DFT results

CH3C adsorbed on Rh(100) was studied in rev-vdW-DF2, where its shortest C–Rh bond length between adsorbate and surface equals 2.11 Å, its carbon–carbon bond length in the adsorbate equals 1.51 Å and its C–H bond length in the adsorbate equals 1.10 Å.